First-principles data

[GGA-PBEsol] Nb4AlC3 (P63/mmc): DOS near EF (about ±0.4 eV) = 0.304 states/eV per atom
[rev-vdW-DF2] SrPdIn (Pnma): DOS near EF (about ±0.4 eV) = 0.531 states/eV per atom
[r2SCAN+SOC] TiNbCN (I41md), Ta substituting for Nb, 1 in 8: DOS near EF (about ±0.4 eV) = 0.329 states/eV per atom
[r2SCAN meta-GGA] Mn2Fe2PtNi (Amm2) (remark: doubtful: it relaxed to a cell whose proportions differ from the given one's by over 8%): DOS near EF (about ±0.4 eV) = 0.683 states/eV per atom, spin polarization near the Fermi level = -54.01 %, maximum site-projected spin moment = 3.793 μ_B